With r2SCAN+rVV10, we obtain for an isolated sheet of GeScTe3 [P21/m] (2 layers thick) a work function of 5.5 eV.
Calculations on Ag2CuSnSe4 (silver copper tin selenide) [I-4] with r2SCAN yield a volume of 25 Å³/atom.
With r2SCAN+SOC, we obtain for Nb substituting for Ti in Ti2Rh6B [Fm-3m] (1 in 8) a substitution energy of 0.6 eV.
With r2SCAN+SOC, we obtain for Pt4CuSe8 (platinum copper selenide) [R-3m] a density of states within about 0.4 eV of the Fermi level of 0.231 states/eV per atom.
Calculations on the (10-10) face of La3In2Ge (lanthanum indium germanide) [P-3m1] (9.3-Å-thick slab) with PBEsol yield a work function of 3.1 eV.
With r2SCAN, we obtain for an O_B center in CrB-type BNb (site fraction 1/14) a substitution energy of -0.1 eV.
Calculations on a Ga_Pt center in CuAu-type NiPt (site fraction 1/16) with r2SCAN yield a density of states within about 0.4 eV of the Fermi level of 0.931 states/eV per atom, a spin polarisation near the Fermi level of -56.19 %, a net spin moment of the cell of 19.2 μB and a largest spin moment on one atom of 0.961 μB.
Calculations on the (100) surface of SnZn2Sb2 [I4cm] (16.6 Å film) with BLYP (remark: doubtful: it includes the strain energy of another functional's geometry) yield a surface energy of 0.1 J/m2.
Calculations on AgZn2AlS4 (silver zinc aluminum sulfide) [I-42m] with r2SCAN-L yield an electron effective mass of 0.22 m_e.
With r2SCAN+rVV10+SOC, we obtain for a Pt_Ni center in Zr4NiP (zirconium nickel phosphide) [P4/mcc] (12.5% Pt substitution) a density of states within about 0.4 eV of the Fermi level of 0.844 states/eV per atom.
Calculations on a neutral Ti-on-Al antisite (site 4 of 6) in TiNbW2Al12 [Pmmm] (32-atom cell) with r2SCAN yield a density of states within about 0.4 eV of the Fermi level of 0.339 states/eV per atom.
Calculations on Cu2HPS4 [P1] with r2SCAN yield a bulk modulus of 50 GPa.